Calculated properties

formula & case & theory & remark & Fermi level, counted upwards from the conduction band minimum, at which the ion takes two electrons and parts into a neutral O vacancy and a distant ion (charge +1) [eV] \\
\hline
fluorine substituting for oxygen in amorphous InGaZnO4 & parent site O, CN = 3: Ga (1.89 Å), Zn (1.95 Å), In (2.12 Å) & HSE06 (relaxed in HSE06) & a learned potential made the glass; not checked against measurements; one site in one model & 0.72 \\